First-principles data

compound & space group & case & method & remark & result \\
\hline
NaAgPa2N4 & P-3m1 & - & DFT-HSE06 & without LO-TO splitting & highest optical phonon frequency at Γ 652 cm^-1 \\
Nb2NiSe6 & P-3m1, no. 164 & - & r²SCAN+rVV10 & - & shear modulus μ 25 GPa; E-modulus 63 GPa \\
KMg2BiSe & P2/m & (201) surface & r²SCAN+rVV10 & - & E_surf 0.42 J/m^2 \\
SrThV2O8 & P21/c, no. 14 & - & r²SCAN+U & - & shear modulus μ 49 GPa; E-modulus 131 GPa \\
AlSbTe & Pnma, no. 62 & - & rev-vdW-DF2 & - & magnetic moment per atom 0.00 μ_B/atom \\
Ba6Ni5O15 & R32, no. 155 & - & r²SCAN+U & - & incompressibility 109 GPa \\
Rb3Cu5Se5 & C2221, no. 20 & wavelength: 633, thickness: 10 & r²SCAN+rVV10 & - & smallest principal plasma frequency ħω_p 0.11 eV; ratio of the two largest principal plasma energies (smaller/larger) 0.94; width of the transparency window above the lowest plasmon 1.46 eV; reflectivity at 633 nm 7 %; −Re(ε)/Im(ε) at a wavelength of 633 nm 0.00; lightness in CIE L*a*b* colour space 30 \\
RaGeAs2 & I-42d, no. 122 & temperature: 300 & Boltzmann equation in r²SCAN+rVV10 & - & isotropically averaged lattice contribution to the thermal conductivity at room temperature (vdW-corrected r2SCAN) 0.97 W/mK; 300 K lattice thermal conductivity (LTC) in the lowest-κ direction from r2SCAN Boltzmann transport calculations 0.69 W/mK; r2SCAN Boltzmann-transport lattice thermal conductivity anisotropy (highest/lowest direction) at room temperature 1.61; r2SCAN BTE mode-averaged phonon linewidth normalized by frequency at room temperature 2.95 %; ratio of coherence conductivity κc to total lattice thermal conductivity κL at room temperature (BTE with the r2SCAN functional) 8.95 % \\